Calculated properties

formula & space group & theory & result & measured \\
\hline
CaAg$_{24}$Mg$_7$F$_{48}$ & No. 2 & r²SCAN & density 5.73 g cm⁻³; formation energy with respect to competing phases 34 meV/atom; crystal binding energy relative to isolated atoms 3.57 eV/atom & - \\
Fe$_3$ZnC & No. 166 & r²SCAN & density 7.18 g cm⁻³; formation energy with respect to competing phases 97 meV/atom; crystal binding energy relative to isolated atoms 4.53 eV/atom; density of states at the Fermi level 0.34 per eV per atom & - \\
Ho3Fe5O12 & Ia-3d & r²SCAN+U & density 6.82 g cm⁻³; formation energy with respect to competing phases 1 meV/atom & density = 6.77 g/cm³ (garnet, X-ray density) \\
Y7Cu2Te2 & Imm2 & HSE & density 5.54 g cm⁻³; formation energy with respect to competing phases -3 meV/atom & - \\
Y$_2$ScS$_3$ & No. 164 & GGA-PBEsol & density 4.59 g cm⁻³; formation energy with respect to competing phases 17 meV/atom; density of states at the Fermi level 0.46 per eV per atom & - \\
Heusler Ru$_2$CrSn & - & r²SCAN & density 10.44 g cm⁻³; formation energy with respect to competing phases -82 meV/atom; crystal binding energy relative to isolated atoms 4.98 eV/atom; density of states at the Fermi level 0.04 per eV per atom & - \\
Sr$_2$PdSn$_6$ & No. 164 & r²SCAN & density 6.80 g cm⁻³; formation energy with respect to competing phases 46 meV/atom; crystal binding energy relative to isolated atoms 3.51 eV/atom; density of states at the Fermi level 0.37 per eV per atom & - \\
half-Heusler YNiBi & - & r²SCAN & density 8.83 g cm⁻³; formation energy with respect to competing phases -3 meV/atom; crystal binding energy relative to isolated atoms 4.44 eV/atom & - \\